GGA-PBEsol gives K2CdPbO4 in P2/m an atomic volume of 15.3 Å³ per atom.